Computed values

## In1 Pd2 Pt1 in #123
DFT (PBEsol) results
cell volume per atom: 15.7 Å3/atom

## ScAsSe in I4/mmm
PET-OMat-S (machine-learned potential) results
cell volume per atom: 19.9 Å3/atom

## O8 Rb1 S2 Sc1 in #164
DFT-LDA results
cell volume per atom: 14.8 Å3/atom

## half-Heusler TiIrSb
WC results
cell volume per atom: 19.1 Å3/atom